| Crystal | Symmetry | System | Method | Remark | Defect formation enthalpy ΔHf [eV] |
|---|---|---|---|---|---|
| Ta2VPd9 | P4/mmm | neutral Pd-on-Ta antisite, 24-atom cell, from the pure elements | SevenNet-l3i5 (machine-learned potential) | not the ground state | 0.84 |
| Ge5S2Se2Te | Cm, No. 8 | neutral germanium vacancy (next to 4 S, 1 Se and 1 Te), 30-atom supercell, elemental reference states | BLYP | doubtful: it includes the strain energy of another functional's geometry | -0.15 |
| molybdenum hemicarbide (Mo2C) | Pnnm, No. 58 | neutral oxygen interstitial, 24-atom supercell, Mo-rich conditions | vdW-DF2 | doubtful: it includes the strain energy of another functional's geometry | -0.24 |
| Mg3ZnO4 | C2/c, No. 15 | neutral magnesium vacancy (site 1 of 2), 32-atom supercell, elemental reference states | DFT-r2SCAN | - | 8.63 |
| beryllium monoxide (BeO) | P63/m, No. 176 | neutral oxygen vacancy, 36-atom supercell, Be-rich conditions | PET-OMat-S (machine-learned potential) | - | 1.84 |
| HfPdNiAl | P-6m2 | neutral Ni-on-Hf antisite (14-fold site), 32-atom cell, from the pure elements | r2SCAN+rVV10 | - | 2.82 |
| HfAuAg | I4mm | neutral Hf vacancy, 27-atom cell, from the pure elements | DFT-r2SCAN | - | 0.75 |
| Ga3PAsSb | P3m1, No. 156 | neutral arsenic vacancy (site 2 of 2), 36-atom supercell, elemental reference states | DFT-PBEsol | doubtful | 2.16 |
| Hf5Ga3 | P63/mcm, No. 193 | neutral gallium self-interstitial, 32-atom supercell, Ga-rich conditions | DFT (LDA) | doubtful: it includes the strain energy of another functional's geometry | -0.57 |
| K3CaHP2O8 | C2/m, No. 12 | neutral oxygen vacancy (3-fold site), 30-atom supercell, elemental reference states | r2SCAN-L | doubtful: it includes the strain energy of another functional's geometry | 4.83 |
| Sn2SSe | R3m | neutral S-on-Sn antisite (next to 3 S), 28-atom cell, from the pure elements | rVV10 | - | 1.25 |
| CuIn2S2Se2 | C2, No. 5 | neutral selenium-on-copper antisite defect, 35-atom supercell, elemental reference states | DFT (LDA) | doubtful: it includes the strain energy of another functional's geometry | 0.99 |
| SrCaRu2Ge2 | P4mm, No. 99 | neutral calcium-on-strontium antisite defect, 24-atom supercell, elemental reference states | PET-MAD-S 1.6 (machine-learned potential) | - | -0.05 |
| Ti4SnBiN2 | P-6m2 | neutral Bi vacancy, 32-atom cell, from the pure elements | DFT-HSE06 | doubtful: it includes the strain energy of another functional's geometry | 0.74 |
| CdSnS2 | P4/mmm, No. 123 | neutral tin vacancy, 32-atom supercell, elemental reference states | rev-vdW-DF2 | doubtful: it includes the strain energy of another functional's geometry | 0.58 |
| Ti3VC2N2 | P4/mmm, No. 123 | neutral vanadium vacancy, 32-atom supercell, elemental reference states | DFT-PBEsol | - | 5.05 |
| CsNiC2N2Br | I4/mmm, No. 139 | neutral carbon-on-nitrogen antisite defect, 28-atom supercell, elemental reference states | PET-OMat-S (machine-learned potential) | - | 3.00 |
| ZrRuSi | Cc, No. 9 | neutral silicon vacancy (next to 3 Ru and 6 Zr), 36-atom supercell, elemental reference states | AM05 | doubtful: it includes the strain energy of another functional's geometry | 4.26 |
| La3Ag5Zn6 | C2/m, No. 12 | neutral zinc vacancy (6-fold site), 28-atom supercell, elemental reference states | DFT-PBEsol | - | 0.91 |
| WVS2Se2 | P3m1, No. 156 | neutral selenium vacancy (site 2 of 4), 36-atom supercell, elemental reference states | MACE-MPA-0 (machine-learned potential) | doubtful: it includes the strain energy of another functional's geometry | 2.34 |
| Sr4Sn2Bi5 | P-1, No. 2 | neutral bismuth vacancy (site 3 of 3), 33-atom supercell, elemental reference states | PET-OMat-S (machine-learned potential) | doubtful: it relaxed to a cell whose proportions differ from the given one's by over 8% | 0.58 |
| LaCoAs2 | I4/mmm, No. 139 | neutral arsenic vacancy (4-fold site), 32-atom supercell, elemental reference states | PET-OMat-S (machine-learned potential) | - | 3.55 |
| Y5Bi4Te | I4/m | neutral Y-on-Bi antisite, 30-atom cell, from the pure elements | DFT-PBEsol | doubtful | 4.43 |
| KSnFBr2 | P21/m, No. 11 | neutral fluorine self-interstitial, 30-atom supercell, elemental reference states | DFT-r2SCAN | doubtful: it includes the strain energy of another functional's geometry | -1.65 |